DFT results

Boltzmann equation in the hybrid HSE06, with U's mass set to 48 predicts that Cr2UO6 (space group P-31m) (temperature: 300, mass of: U, mass: 48.0) (remark: without scattering by spins) has a lattice thermal conductivity along b at 300 K by the Boltzmann equation in HSE06, with one element's mass changed of 32.59 W/(m K) and a lattice thermal conductivity along c at 300 K by the Boltzmann equation in HSE06, with one element's mass changed of 31.81 W/(m K). Boltzmann equation in the hybrid HSE06, with Al's mass set to 114.8 gives Mg2AlCr3S8 (space group R-3m) (temperature: 300, mass of: Al, mass: 114.8) (remark: without scattering by spins) a lattice thermal conductivity along b at 300 K by the Boltzmann equation in HSE06, with one element's mass changed of 13.63 W/(m K) and a lattice thermal conductivity along c at 300 K by the Boltzmann equation in HSE06, with one element's mass changed of 13.94 W/(m K).